DFT results

initially bare Cu(111), then modified (added F: 4.6 per nm²), recoil ejection of Cu from the surface, kick along the outward normal to the Cu atom, which has 9 Cu-Cu and 1 Cu-F bonds to the surface and lies 1.45 Å below the highest atom, 0.66 nm² cell at 0 K, one trajectory after a recoil of 5.57 eV / r2SCAN molecular dynamics (remark: may be off, as the trajectory didn't conserve energy well) / maximum force opposing ejection of the Cu atom: 1.97 eV/Å / upward displacement of the Cu atom at maximum force: 0.75 Å / polar emission angle as the Cu comes clear of the surface: 24 deg / surface-parallel component of the Cu kinetic energy at escape: 0.10 eV / slab kinetic energy at the moment of Cu escape: 0.56 eV / largest slab-atom displacement at the moment the ejected Cu comes clear: 0.26 Å